DFT results

- LiCaBi [F-43m]: LDA cell volume per atom 29.3 Å³ per atom
- Ti2SnO6 [C2]: PET-OMat-S (machine-learned potential) cell volume per atom 20.0 Å³ per atom